Compound & Space group & Functional & Remark & Result \\
\hline
Ca2LaCBi & P4/mmm & r²SCAN+rVV10 & - & unscreened plasma energy of free electrons 2.56 eV; least unscreened plasma energy over polarisations 2.23 eV; lowest plasmon 13.13 eV; sunlight absorbed by an opaque piece 65 %; daylight through a 10 nm film 40 %; width of hyperbolic range 0.00 eV \\
monoclinic BiSbAs & Cm, #8 & r²SCAN+rVV10 & - & volume 29.1 Å³/atom \\
Pd7Cu2 & C2/m & r2SCAN meta-GGA & - & log moment slope with log volume 9.10; hydrostatic bulk modulus 178 GPa \\
RbLiZnPo2 & I-4m2 & r²SCAN with spin–orbit coupling & - & valence spin splitting 3 meV; valence spin splitting coefficient α 0.19 eV Å; conduction spin splitting 3 meV; conduction spin splitting coefficient α 0.42 eV Å \\
cubic MgPdCuZn intermetallic & F$\bar{4}$3m, #216 & r2SCAN meta-GGA & - & wavelength (dip in reflectance) 410 nm; reflectance (dip in reflectance) 32 % \\
C11H9F3N2O3 & P-1 & r²SCAN+rVV10 & - & nearest neighbours (C–H) 1.08 Å; nearest neighbours (O–N) 1.23 Å; nearest neighbours (C–N) 1.28 Å; nearest neighbours (C–F) 1.34 Å; nearest neighbours (C–O) 1.36 Å; nearest neighbours (C–C) 1.38 Å \\
rhombohedral La$_4$MgAgZn$_2$ intermetallic & R$\bar{3}$m, #166 & r2SCAN meta-GGA & - & permittivity at 633 nm (ε1) -5.1; permittivity at 633 nm (ε2) 20 \\
trigonal Ba$_3$ScTa$_2$O$_9$ (barium scandium tantalum oxide) & P$\bar{3}$m1, #164 & r2SCAN meta-GGA & - & energy of formation -3.38 eV/atom \\
cubic Rb$_2$KAlH$_6$ (rubidium potassium aluminum hydride) & Fm$\bar{3}$m, #225 & r²SCAN with spin–orbit coupling & - & valence spin splitting 0.00 meV; valence spin splitting coefficient α 0.00 eV Å; conduction spin splitting 0.00 meV; conduction spin splitting coefficient α 0.00 eV Å \\
orthorhombic La$_4$SnTeSe$_2$ & Imma, #74 & r²SCAN+rVV10 & - & energy of formation -1.85 eV/atom \\
monoclinic RaEuBr$_4$ (radium europium bromide) & C2/c, #15 & r²SCAN+rVV10 & - & electron density of states mass 2.3 m_e; effective density of conduction states at 300 K 8.8e+19 per cm³; distance to the next conduction band of its spin 1.30 eV; distance to the conduction bottom of the other spin 0.84 eV; hole density of states mass 32 m_e; effective density of valence states at 300 K 4.4e+21 per cm³ \\
orthorhombic Ca$_7$Rh$_{20}$B$_{14}$ (calcium rhodium boride) & Fmmm, #69 & r2SCAN meta-GGA & metallic, and in good metals electrons carry most of the heat & bulk over shear modulus 1.89; longitudinal sound speed 6.61 km/s; transverse sound speed 3.68 km/s; mean sound speed 4.10 km/s; Debye temperature 517 K; minimum lattice thermal conductivity 1.4 W/(m K) \\
orthorhombic YPb$_2$ intermetallic & Cmcm, #63 & r2SCAN meta-GGA & - & field gradient Vzz (Y) 0.48 ×10²¹ V/m²; field gradient's asymmetry (Y) 0.32 \\
rhombohedral LiCr$_3$Cl$_8$ (lithium chromium chloride) & R$\bar{3}$m, #166 & r²SCAN+U+rVV10 & - & density 2.91 g/cm³ \\
orthorhombic C$_4$H$_9$NO$_3$ & P2$_1$2$_1$2$_1$, #19 & r²SCAN+rVV10 & - & nearest neighbours (H–O) 0.98 Å; nearest neighbours (H–N) 1.04 Å; nearest neighbours (C–H) 1.09 Å; nearest neighbours (C–O) 1.24 Å \\
triclinic K$_2$Ti$_3$Cl$_9$ (potassium titanium chloride) & P$\bar{1}$, #2 & r²SCAN+U+rVV10 & - & energy of formation -1.90 eV/atom \\